Formula & Symmetry & Theory & Remark & Lowest optical phonon at the zone centre (negative if imaginary) [cm⁻¹] \\
\hline
Ti₂PtNi₂ & P4/mbm & PET-OMat-S (machine-learned potential) & - & 74.70 \\
Sr2Ni2Sn2N & C2/m & DFT (PBEsol) & - & 92.33 \\
CoCuInBi & Pmc2₁ & DFT (PBEsol) & - & 61.75 \\
Mg2NiCu & Fm-3m & optPBE-vdW & - & 109.3 \\
BaCuSn & C2/m & SevenNet-0 (machine-learned potential) & doubtful: it relaxed to a cell whose proportions differ from the given one's by over 8% & 53.92 \\
Sn5S6Se4 & C2/m & PET-OMat-S+D3(BJ) (machine-learned potential) & - & 31.17 \\
TiNbMo & P3m1 & DFT (PBEsol) & - & 170.4 \\
TaFe₄Al₃ & P4/mmm & PET-OMat-S (machine-learned potential) & - & 91.90 \\
BiGaO₃ & Pmc2₁ & MACE-MPA-0+D3(BJ) (machine-learned potential) & - & 40.56 \\
Hf5Mn4Ru & P4/mmm & DFT (PBEsol) & - & 41.97 \\
Zr₃Ir₂RhAl₃ & P6̄2m & MACE-MPA-0 (machine-learned potential) & - & 94.04 \\
MnFe₇ & Cmmm & MEAM (force field) & - & 49.04 \\
MnAu4Ag & P4/mmm & DFT (PBEsol) & not the ground state & 60.45 \\
SrGa₆ & P4/nbm & DFT (PBEsol) & - & -48.10 \\
NbMo₄ & Fmmm & DFT (PBEsol) & - & 89.97 \\
BaCoTaO₅ & C2/c & MACE-MPA-0 (machine-learned potential) & - & -58.49 \\
Nb₄ZnSnC₂ & P6̄m2 & DFT (PBEsol) & - & 68.40 \\
RbAlPH & P6₃mc & PET-OMat-S (machine-learned potential) & - & 57.37 \\
W₃Cr₂ & P4/mmm & DFT (PBEsol) & - & 56.13 \\
Sr₂CaO₃ & P3̄m1 & SevenNet-l3i5+D3(BJ) (machine-learned potential) & - & 99.29 \\
Rb₃AuI₂ & I4/mmm & PET-MAD-S 1.6+D3(BJ) (machine-learned potential) & - & 16.34 \\
LaRuNAs & P4/nmm & DFT (PBEsol) & - & 84.26 \\
HfPtZn & Cmcm & PET-MAD-S 1.6 (machine-learned potential) & - & 97.02 \\
YNbSi & P4/nmm & PET-OMat-S (machine-learned potential) & - & 122.5 \\